Simulation summary

We ran rVV10 on YCoAl5 (P4/mmm) (remark: doubtful: it includes the strain energy of another functional's geometry) and found that its enthalpy of formation is -0.46 eV/atom.